Calculated properties

Crystal & Space group & System & Theory & Volume [Å³ per atom] \\
\hline
FeCu$_{2}$Be$_{3}$ & P4/mmm & - & r2SCAN & 9.5 \\
Cs$_{2}$Ni$_{3}$S$_{4}$ & Fmmm & - & r2SCAN & 24.5 \\
LuNb3H8 & Pm-3m & - & PBE & 8.4 \\
CsLiCdSe2 & I-4m2 & - & r²SCAN+rVV10 & 27.9 \\
RbTlBi$_{2}$S$_{4}$ & P2/m & - & r2SCAN & 28.1 \\
Li$_{2}$GeN$_{2}$ & I$\bar{4}$2d & - & r2SCAN & 10.2 \\
HfTaTc & Cmcm & - & PBEsol & 17.2 \\
K$_{4}$Nb$_{3}$SbO$_{12}$ & R$\bar{3}$m & spin-restricted & r2SCAN & 12.7 \\